| Crystal | Symmetry | Case | Functional | Calculated band gap [eV] | observed |
|---|---|---|---|---|---|
| ordered Ga0.75Al0.25As | Pmm2 | (100) in-plane biaxial strain of -1% | DFT (PBE) | 0.58 | Ga0.75Al0.25As (alloy, F-43m): band gap = 1.81 eV (film, 300 K, direct, reflectivity) |